First-principles data

| compound | symmetry | case | theory | iridium quadrupole splitting Δ [mm/s] | principal EFG component Vzz at the Ir site [×10²¹ V/m²] | asymmetry parameter of the electric field gradient at Ir |
|---|---|---|---|---|---|---|
| NbCoIrZn | F-43m | 193Ir Mössbauer spectrum | r²SCAN | -0.16 | -1.07 | 0.00 |
| orthorhombic IrY3 | Pnma | 193Ir Mössbauer spectroscopy | r²SCAN | 3.56 | 22.4 | 0.42 |